DFT results

r2SCAN meta-GGA gives Sr2YSbO6 (space group P21/c) a theoretical band gap of 4.79 eV.
DFT-LDA gives chalcopyrite BeGeP2 (compare: mixture) a volume in LDA of 16.85 Å³ per atom and a formation energy in LDA of -0.288 eV per atom.
r2SCAN meta-GGA gives HfNb6Mo2 (space group C2/m) a bulk modulus of 179 GPa.
r2SCAN+rVV10 gives tetragonal ordered ZnGe0.5Si0.5P2 (space group I-4) a volume of 19.2 Å³ per atom.
r2SCAN+D4 predicts that monoclinic C16H10N2 (space group P21/c) has a volume of 10.0 Å³ per atom.
r2SCAN meta-GGA predicts that Mn4Fe2Ga3 (space group C2/m) has an energy of formation of -0.12 eV per atom.
r2SCAN meta-GGA gives tetragonal SrB2C2 (space group I4/mcm) a net moment of 0.00 μB per atom.
r2SCAN meta-GGA gives Sc4NiAg3 (space group P4/mmm) a mass that the first step takes up as H2 of 0.36 %.
r2SCAN meta-GGA predicts that orthorhombic CuCdAlS3 (space group C2221) has a volume of 20.5 Å³ per atom.
r2SCAN meta-GGA gives tetragonal In24Sn5 (space group I4/m) an energy of formation of 0.04 eV per atom.
r2SCAN meta-GGA gives Sr3Cu2Fe2O5S2 (space group I4/mmm) an energy of formation of -1.96 eV per atom.
r2SCAN meta-GGA predicts that the (331) surface of half-Heusler MgNiSb (nonmagnetic calculation) has a surface energy of 1.13 J/m².
r2SCAN meta-GGA gives orthorhombic Ta2V3B6 (space group Cmmm) a shear modulus of 231 GPa and a Young's modulus of 548 GPa.
r2SCAN+D4 gives monoclinic MoBr2Cl2 (space group P2/c) (remark: the magnetic order is undecided) a largest atomic moment of 1.40 μB, a magnetisation of 0.17 T and a lead of parallel spins over the best other order of 2 meV per magnetic atom.
r2SCAN+U gives rhombohedral Mn7F16 (space group R-3) a bulk modulus of 70 GPa.
r2SCAN+rVV10 predicts that the (121) surface of tetragonal ordered Cd0.8Zn0.2S (space group I-4) (remark: may be polar) has a surface energy of 0.80 J/m².
AFQMC on cohesion (against r2SCAN) gives CaAl2O4 (space group P21/m) a correction by AFQMC to the cohesive energy of -0.06 eV per atom.
r2SCAN meta-GGA gives the (010) surface of monoclinic Co2PS3 (space group P21) a surface energy of 0.76 J/m².
Experimentally, NiO (NaCl type, Fm-3m) has a band gap of 4.0 eV. r2SCAN+DMFT at 600 K with no U on the anions, paramagnetic gives rock-salt NiO (double counting: following, bands: r2scan, kelvin: 600) a paramagnet's gap by DMFT of 3.0 eV, a paramagnet's largest lasting local moment along one axis by DMFT of 1.83 μB and a largest instantaneous local moment along one axis by DMFT of 1.87 μB.
r2SCAN+rVV10 gives monoclinic KTcO4 (space group P21/c) a density of 3.24 g/cm³, an energy above competing phases of 34 meV/atom and a cohesive energy of 4.99 eV/atom.
r2SCAN meta-GGA predicts that tetragonal ZrNi4As2 (space group P42/mnm) has a shear modulus of 72 GPa and a Young's modulus of 192 GPa.
r2SCAN meta-GGA gives hexagonal Ba3Sb2P (space group P-62m) a net moment of 0.00 μB per atom.
r2SCAN+rVV10 predicts that the (11-20) surface of trigonal ordered CdTe0.2Se0.8 (space group P3m1) has a surface energy of 0.39 J/m².
r2SCAN meta-GGA predicts that orthorhombic Cd2ZnS3 (space group Cmc21) has an energy of formation of -0.87 eV per atom.
r2SCAN meta-GGA gives cubic VFeSb a largest atomic moment of 1.81 μB, a magnetisation of 0.00 T and a size of the spin polarisation at Fermi level of 97 %.
r2SCAN meta-GGA predicts that trigonal PbMg2Cl6 (space group P-31m) has a volume of 25.2 Å³ per atom.
HSE06 hybrid DFT gives rhombohedral Na2NiSn3O8 (space group R3m) a theoretical least direct gap of 3.65 eV, a density of 4.98 g/cm³ and an energy above competing phases of 40 meV/atom.
HSE06 hybrid DFT predicts that monoclinic Mg2BN2Br (space group C2/c) has a theoretical least direct gap of 5.09 eV.
r2SCAN+U predicts that rhombohedral NiF3 (space group R-3) has an energy of formation of -1.85 eV per atom.
r2SCAN meta-GGA predicts that trigonal Mg3BiSb (space group P3m1) has a theoretical band gap of 0.43 eV.
r2SCAN meta-GGA gives triclinic ordered GeSe0.25S0.75 (space group P-1) a shear modulus of 18 GPa and a Young's modulus of 42 GPa.
r2SCAN meta-GGA gives hexagonal LaHgGa (space group P63mc) an energy of formation of -0.68 eV per atom.